Calculated properties

[rev-vdW-DF2] GeH4 adsorbed on bare Cu(100), coverage 0.99 per nm², reacted: split into GeH3 (on Cu) and H (on Cu), 1 Ge-H bond opened: shortest bond from adsorbate Ge to surface Cu = 2.50 Å